Crystal; Symmetry; System; Method; Remark; Result; expt.
PdCoOS; R3m; -2.4% uniaxial strain along [0001]; PET-OMat-S (machine-learned potential); -; "total energy per atom referenced to zero strain 8.915 meV atom⁻¹; stress along the uniaxial loading direction (positive for tension) -8.998 GPa"; -
NaCl-type silver chloride; -; +1.6% (111) biaxial strain; PBE+D3(BJ); -; "total energy per atom referenced to zero strain 0.673 meV atom⁻¹; average in-plane stress (tensile positive) 0.311 GPa"; -
Au2Y; I4/mmm; -; PBEsol; -; "crystal density 13.25 g cm⁻³; avg. NN distance r_NN 2.972 Å; a 3.681 Å; lattice parameter c 8.929 Å; ⟨d_NN⟩ (Y site, 10-fold coordination) 2.993 Å"; a = 3.691, c = 8.959 Å (MoSi2 type)
CdPb3S4; R-3m; -; PBE; doubtful; conduction-band effective mass 0.18 m_0; -
ordered Ga0.75Al0.25P; P3m1; uniaxially strained by +1% along [0001]; PBEsol; without LO-TO splitting; ω_max(Γ) 437 cm^-1; -
ordered InTe0.5Se0.25S0.25; -; 2D slab, -0.75% uniaxial strain along the shortest lattice vector; LDA; doubtful; conduction band minimum below the vacuum level 4.64 eV; -
Ga2CaH2; P-3m1; -; PET-OMat-S (machine-learned potential); without LO-TO splitting; ω_max(Γ) 1296 cm^-1; -
CoFe; Pm-3m; +3% uniaxial strain along [111]; WC; -; "near-Fermi-level density of states (DOS, window half-width ≈ 0.2 eV) 0.676 states/eV per atom; spin polarisation of the electronic states near the Fermi level -58.00 %; maximum spin magnetic moment on a single atom 2.776 Bohr magnetons; total energy per atom referenced to zero strain 10.13 meV atom⁻¹; stress along the uniaxial loading direction (positive for tension) 9.360 GPa"; unstrained CoFe (Pm-3m): ordered moment 2.9 μB (for Fe, ordered alloy, neutron diffraction and magnetometer)
ordered CsBaCl2.5Br0.5; Cmmm; at the lattice parameters of Cs2Pb2Cl5Br; PBEsol; -; calculated lowest direct band-gap energy E_dir 4.529 eV; -
AlCdZr4C2; P-6m2; -; PET-OMAD-S (machine-learned potential); -; elastic stiffness c44 44.47 GPa; -
NiCo2Fe3; P4/mmm; -; SCAN; -; "near-Fermi-level density of states (DOS, window half-width ≈ 0.2 eV) 0.850 states/eV per atom; spin polarisation of the electronic states near the Fermi level -66.67 %; maximum spin magnetic moment on a single atom 3.043 Bohr magnetons"; -
B-tantalum pentoxide; -; +0.75% (010) biaxial strain; r²SCAN; -; "longest O–X distance (X = first-shell neighbor) 2.155 Å; ε_⊥ (normal to the (010) plane) -0.620 %"; -